r2SCAN gives Si on Ga's site with added H near the interface of Si3N4 on the polar faces of Al0.25Ga0.75N (in the Al0.25Ga0.75N layer, 3.2 Å from its metal-polar (0001) boundary with Si3N4 (interface 1)) (remark: one site in one model; the passivant doesn't stay bonded at the defect; this method missed its lab check) a r(N-H) at charge +2 of 1.017 Å, a N-H stretch harmonic vibrational frequency in the +2 charge state of 3430 cm^-1, a fundamental N-H stretch frequency (anharmonic), charge state +2 of 3262 cm^-1, a harmonic ν(N-D) at q = +2 of 2507 cm^-1 and an anharmonic ν(N-D), q = +2 of 2416 cm^-1.